Computed values

r²SCAN run on ordered LiMg0.75Cd0.25 [R-3m], v_Li^{0} (next to 1 Cd, 6 Li and 7 Mg), 32 atoms/cell finished: DOS within ~0.4 eV of EF = 0.349 states/eV per atom
PBEsol run on ordered PtGe0.5Si0.5, (100) thin film, ~7 Å slab cut parallel to the {110} planes of the tetragonal parent structure finished: work function Φ = 4.94 eV
r2SCAN+D3(BJ) run on TaMoSe2Te2 [P3m1], Br_Te (next to 3 Ta), 1 of 8 replaced finished: DOS within ~0.4 eV of EF = 0.242 states/eV per atom
r²SCAN run on PbSnSSe [Pmm2], Pb_Sn^{0}, 32 atoms/cell finished: mean outward NN displacement Δr around the defect = 0.026 Å, maximum host-atom displacement = 0.237 Å
PBE run on ordered Hf0.5Zr0.5O2 [Pban], v_Hf^{0}, 24-atom supercell, referenced to the pure elements finished: ΔEf = 16.13 eV
PBEsol run on Al2NP (11-20) surface [P3m1], film thickness 3.5 Å finished: electron affinity (EA) = 3.16 eV
r²SCAN run on Mo3C2P [R32] finished: DOS within ~0.4 eV of EF = 0.274 states/eV per atom
SevenNet-0+D3(BJ) (machine-learned potential) run on InGa2AlO6 [Cm], Li_i^{0}, 30-atom supercell, referenced to the pure elements finished: ΔEf = -0.80 eV